Simulation summary

formula & symmetry & functional & result \\
\hline
Cs2 S3 Te1 Zn3 & Cc & HSE & calculated energy band gap 3.42 eV \\
Cd1 Fr2 Pb1 Po4 & C2 & r²SCAN+rVV10 & atomic volume 44.9 A^3/atom \\
La3 Pt5 Si1 & P$\bar{6}$2m & r²SCAN & net magnetic moment μ 0.00 μB per atom \\
Ir4 Mn1 & I4/m & r²SCAN & formation energy -0.19 eV per atom \\